Calculated properties

## B1 ZnO
LDA results
elastic constant C44: 89.29 GPa
ν_H: 0.338
longitudinal sound velocity v_l (polycrystalline): 6.563 km/s
S-wave velocity of the polycrystalline material: 3.249 km/s
Debye temperature (elastic): 515.0 K
experiment: ZnO (P63mc): Poisson's ratio 0.351 (ceramic, 298 K, 0.5% porosity); ZnO (hexagonal, point group 6mm, P63mc): longitudinal speed of sound 6400 m/s (single crystal, extensional mode); ZnO (wurtzite, P63mc): Debye temperature 416 K (calorimetric, low-temperature limit); ZnO (zincite, P63mc): transverse speed of sound 2.95 km/s